Computed values

formula, space group, method, result
SiGe9, Imm2, GFN1-xTB (tight binding), lowest q = 0 optical phonon frequency ν_opt (minus sign if imaginary) 55.53 1/cm
Co2ZnSe4, Fd-3m, DFT-PBE, calculated minimum direct energy gap 0.351 eV